Computed values

With r²SCAN, we obtain for SnSi5 [P3m1, No. 156] (constrained to the GeSi5 lattice) a mean distance to the nearest neighbour of 2.324 Å and a mean distance from the Sn site to its 4 nearest neighbours of 2.467 Å.

With HSE, we obtain for FeNaS3 [R-3, No. 148] a volume of 19 Å³ per atom.

With HSE, we obtain for AgGeBi [P3m1, No. 156] (constrained to the AuGeBi lattice) a lowest optical phonon at the zone centre (negative if imaginary) of 71.43 cm⁻¹.

With LDA, we obtain for CdPbTe2 [R3m] (remark: doubtful: the result may owe much to the strain of another method's geometry) a calculated smallest direct gap of 0.978 eV.